single Mo adatom on Pt-substituted Cu(100) (Pt in 1/4 of the top layer) | RPBE (remark: the same calculation in r2SCAN+rVV10 missed its lab check on metal adatoms; functionals disagree on its spin; the added element's arrangement is assumed) | adsorption energy from the free atom (negative if bound) -2.547 eV
a single Si adatom on TiN(111), with a full layer of O in the places of the next N | r²SCAN+rVV10 (remark: not checked against measurements; an idealized termination) | adsorption energy from the free atom (negative if bound) -3.874 eV
single Cu adatom on Ag-substituted Mo(110) (Ag in 1/4 of the top layer) | PBEsol (remark: the same calculation in r2SCAN+rVV10 missed its lab check on metal adatoms; the added element's arrangement is assumed) | adsorption energy from the free atom (negative if bound) -3.784 eV
single Ru adatom on a single pseudomorphic layer of Nb on W(110) | PBEsol (remark: the same calculation in r2SCAN+rVV10 missed its lab check on metal adatoms; the added element's arrangement is assumed) | adsorption energy from the free atom (negative if bound) -7.203 eV
one Rh adatom on pseudomorphic 2 ML Rh/Ru(0001) | PBEsol (remark: the same calculation in r2SCAN+rVV10 missed its lab check on metal adatoms; functionals disagree on its spin; the added element's arrangement is assumed) | adsorption energy from the free atom (negative if bound) -5.260 eV
single Ir adatom on the Ir_0.75Au_0.25 surface alloy on Ir(111) (alloyed in the top layer only) | r²SCAN+rVV10 (remark: this method missed its lab check on metal adatoms; the added element's arrangement is assumed) | adsorption energy from the free atom (negative if bound) -5.649 eV
Cu adatom on pseudomorphic 2 ML Ni/Co(0001) | RPBE (remark: the same calculation in r2SCAN+rVV10 missed its lab check on metal adatoms; the added element's arrangement is assumed) | adsorption energy from the free atom (negative if bound) -2.542 eV
single titanium adatom on Ti(0001) under a 1.5% biaxial compressive strain | PBEsol (remark: the same calculation in r2SCAN+rVV10 missed its lab check on metal adatoms; the program warned about an electronic state) | adsorption energy from the free atom (negative if bound) -5.190 eV
single molybdenum adatom on the clean (100) surface of silicon with a p(2×2) buckled-dimer reconstruction | rev-vdW-DF2 (remark: the same calculation in r2SCAN+rVV10 missed its lab check on metal adatoms; it lies within the top layers, so is no ordinary adatom) | adsorption energy from the free atom (negative if bound) -5.023 eV
single Cu adatom on diamond(111), with one H on each top C atom | PBEsol (remark: the same calculation in r2SCAN+rVV10 missed its lab check on metal adatoms; a lower site between the capping atoms may have been missed) | adsorption energy from the free atom (negative if bound) -0.424 eV
a single Mn adatom on monolayer MoS2 | HSE06+D3(BJ)//r²SCAN+rVV10 (remark: the same calculation in r2SCAN+rVV10 missed its lab check on metal adatoms; functionals disagree on its spin) | adsorption energy from the free atom (negative if bound) -0.914 eV
isolated Rh adatom on Rh(111) with 0.25 ML C | PBEsol (remark: the same calculation in r2SCAN+rVV10 missed its lab check on metal adatoms; the added element's arrangement is assumed) | adsorption energy from the free atom (negative if bound) -7.788 eV
a single Cu adatom on Ta(110) with Pt in a quarter of its top layer | r²SCAN+rVV10 (remark: this method missed its lab check on metal adatoms; the added element's arrangement is assumed) | adsorption energy from the free atom (negative if bound) -3.891 eV
N/ZrN(100) (single adatom, bare surface) | rev-vdW-DF2 (remark: not checked against measurements; the program warned about an electronic state) | adsorption energy from the free atom (negative if bound) -4.476 eV
isolated S adatom on clean Ta-terminated θ-TaN(0001) | r²SCAN+rVV10 (remark: not checked against measurements; the program warned about an electronic state; the slab's magnetism may be an artefact) | adsorption energy from the free atom (negative if bound) -7.207 eV
Mo adatom on Ag(110) | PBEsol (remark: the same calculation in r2SCAN+rVV10 missed its lab check on metal adatoms; the adatom is metastable, as it's lower once it enters or rearranges the surface) | adsorption energy from the free atom (negative if bound) -2.921 eV